Calculated properties

1. ZrTi3Cr2Mn3Fe3(01-12) (P3m1, trigonal): r2SCAN meta-GGA surface formation energy 2.41 J/m^2
2. ordered Sn0.5Ge0.5 (C2/m, monoclinic): r2SCAN meta-GGA calculated density 5.53 g/cm^3, energy relative to competing phases 35 meV atom⁻¹, cohesive energy 3.54 eV atom⁻¹, total DOS at the Fermi energy 0.01 per eV per atom